formula, case, functional, result
gaseous NI2, -, PBE0-D3(BJ), N-I distance (centre to ligand) 2.020 Å; intrinsic atomic orbital charge on the central N -0.60 e; Bader charge on the central N -0.71 e
gaseous NI⁺, "doublet, cation of: nitrogen monoiodide", ωB97X-D3(BJ), N-I distance 1.848 Å